DFT results

We ran WC on Cd substituting for Sn (site 2 of 2) in Ni3Cu3Sn2 (Pm) (12.5% Cd) and found that its density of states within about 0.4 eV of the Fermi level is 0.543 states/eV per atom. When NaCl-type scandium phosphide is calculated with DFT-PBE (remark: doubtful), the density of states within about 0.4 eV of the Fermi level is 0.134 states/eV per atom. We ran DFT-PBE on the Li-Pt-Zn-Ga compound Li<sub>4</sub>Pt<sub>4</sub>ZnGa<sub>7</sub> (Amm2, #38) (middle one of the dopant pairs) (remark: doubtful) and found that its density of states within about 0.4 eV of the Fermi level is 0.247 states/eV per atom. We ran DFT-PBEsol on the Fe-Co compound Fe<sub>7</sub>Co (Im-3m, #229) and found that its density of states within about 0.4 eV of the Fermi level is 0.833 states/eV per atom, its spin polarisation near the Fermi level is 18.89 % and its largest spin moment on one atom is 2.352 μB. We ran DFT-PBEsol on a neutral Ru vacancy in hcp Ru (P63/mmc) (36-atom cell) and found that its density of states within about 0.4 eV of the Fermi level is 0.846 states/eV per atom. We ran WC+SOC on tantalum tungsten nitride (TaWN<sub>2</sub>) (P-6m2, #187) and found that its density of states within about 0.4 eV of the Fermi level is 0.387 states/eV per atom. When the Br<sub>S</sub> defect (site 2 of 6) in Mo<sub>3</sub>TaS<sub>6</sub>Se<sub>2</sub> (Pm, #6) (substitution level 1/12) is calculated with DFT (LDA), the density of states within about 0.4 eV of the Fermi level is 0.154 states/eV per atom. When Ru2Cl3Br3 (Amm2, orthorhombic) is calculated with r2SCAN+rVV10, the density of states within about 0.4 eV of the Fermi level is 0.581 states/eV per atom. We ran DFT-r2SCAN on the Au-In-Ga compound Au<sub>2</sub>InGa<sub>2</sub> (P6<sub>3</sub>/mmc, #194) and found that its density of states within about 0.4 eV of the Fermi level is 0.321 states/eV per atom. We ran DFT-r2SCAN on strontium lead niobium oxide (SrPbNb<sub>2</sub>O<sub>6</sub>) (Fm-3m, #225) and found that its density of states within about 0.4 eV of the Fermi level is 0.295 states/eV per atom, its shear modulus (Hill average) is 61.90 GPa, its Young's modulus (Hill average) is 167.7 GPa, its Poisson's ratio (Hill average) is 0.355, its longitudinal speed of sound in a polycrystal is 6.175 km/s and its transverse speed of sound in a polycrystal is 2.928 km/s. When the Fe-Co-Pt compound Fe<sub>9</sub>CoPt<sub>2</sub> (P2/m, #10) is calculated with DFT-PBEsol, the density of states within about 0.4 eV of the Fermi level is 0.824 states/eV per atom, the spin polarisation near the Fermi level is -39.29 % and the largest spin moment on one atom is 2.745 μB. When zirconium molybdenum iridium silicide (ZrMoIr<sub>2</sub>Si<sub>2</sub>) (Pmn2<sub>1</sub>, #31) is calculated with DFT (LDA), the density of states within about 0.4 eV of the Fermi level is 0.581 states/eV per atom. When tantalum niobium tungsten carbide (Ta<sub>3</sub>Nb<sub>2</sub>WC<sub>6</sub>) (P-62m, #189) is calculated with LDA (VWN), the density of states within about 0.4 eV of the Fermi level is 0.705 states/eV per atom. We ran DFT-r2SCAN on the Li<sub>Si</sub> defect (next to 1 C) in Si<sub>7</sub>C (P-43m, #215) (substitution level 1/28) and found that its density of states within about 0.4 eV of the Fermi level is 0.158 states/eV per atom. When Al<sub>2</sub>Ga<sub>4</sub>N<sub>5</sub>P (P3m1, #156) is calculated with DFT-PBE, the density of states within about 0.4 eV of the Fermi level is 0.047 states/eV per atom. When rhodium telluride (Rh<sub>3</sub>Te<sub>2</sub>) (Cmcm, #63) is calculated with DFT-PBEsol, the density of states within about 0.4 eV of the Fermi level is 0.636 states/eV per atom.